Calculated properties

With HSE06, we obtain for the magnesium copper fluoride Mg₂CuF₈ (C2/m) a calculated band gap of 1.5 eV.